Computed values

Compound, Space group, Case, Method, "max. d_eff (phase-matched, λ = 532 nm) [pm/V]", d_eff²/n³ for phase-matched SHG at 532 nm [pm²/V²], Powder SHG coefficient at 532 nm [pm/V], Largest nonlinear optical coefficient d at 532 nm with all waves polarised in the same direction [pm/V]
LiBrO3·H2O, P1, wavelength: 532, "at 532 nm, r²SCAN carried to HSE06's gap by Miller's rule", 4.42, 4.154, 5.09, 11.08